Calculated properties

Q: What does r2SCAN+SOC give for L12 TaIr₃ (Pm-3m, #221)?
A: The electronic density of states near the Fermi level (within about 0.2 eV) is 0.329 states/eV per atom and the ⟨vF⟩ is 6.100 10⁵ m/s.

Q: What does vdW-DF2 give for a (100)-oriented surface of Ba₄Sr₄Ca₅ (I4/m, #87) (slab thickness = 7.4 Å)?
A: The E_vac − EF is 2.69 eV.

Task: estimate the mBEEF result for Cd substituting for Ag in Fe2AgS3 (Cmce) (1 in 4).
Answer: electronic density of states near the Fermi level (within about 0.4 eV) 0.600 states/eV per atom

Task: estimate the DFT (r2SCAN) result for a Zn-for-Tl substitution in YbPdTl (P31m, #157) (site fraction 1/9).
Answer: substitutional energy 0.00 eV

Q: What does r2SCAN+SOC give for a neutral Y vacancy (3-fold site) in Y₈GaTe₄S₃ (R-3m, #166) (32-atom supercell)?
A: The electronic density of states near the Fermi level (within about 0.4 eV) is 0.356 states/eV per atom.

Task: estimate the DFT (r2SCAN) result for a (001)-oriented surface of TaRhSi (Pnma, #62) (slab thickness = 10.9 Å).
Answer: average nearest-neighbor distance 2.473 Å, extent of the slab's atomic coordinates along the surface normal 9.353 Å and minimum interatomic distance 2.361 Å

Task: estimate the DFT-PBEsol result for a Bi-for-Te substitution (next to 3 Hf) in a sheet of Hf₂TiSe₂Te₄ (site fraction 1/12).
Answer: substitutional energy 1.55 eV

Task: estimate the DFT-PBEsol result for the (111) surface of La6NiSn2 (Fm-3m) (5.9 Å film).
Answer: E_surf 0.72 J/m2